Within a study of an altermagnet's splitting in HSE06 (with r2SCAN's k-mesh correction), rutile-type PdF₂ (remark: from a coarse k-mesh) is found to have a HSE06 mean altermagnetic band splitting of 0.075 eV.
Within a study of an altermagnet's splitting in HSE06 (with r2SCAN's k-mesh correction), Fe₂SiSe₄ in I-42m (remark: from a coarse k-mesh) is found to have a HSE06 mean altermagnetic band splitting of 0.067 eV.